First-principles data

With r²SCAN, we obtain for the recoil ejection of OH from the surface of chlorinated α-Al2O3(0001), with 5.1 terminal Cl and 5.1 bridging OH per nm² (entire OH fragment knocked perpendicularly away from the surface, initially held by 3 O–Al bonds with its O atom 2.63 Å lower than the highest atom, lateral cell area 1.37 nm², 0 K) a ⟨d(O-Al)⟩ to the surface before the kick of 1.96 Å, an intra-group O-H bond length in the unkicked structure of 0.98 Å, a net charge of the group from Bader analysis before the impulse of -0.87 e, a q_Bader of the kicked O (before the kick) of -1.55 e and a mean Bader charge on the bonded Al neighbors before the kick of 2.49 e.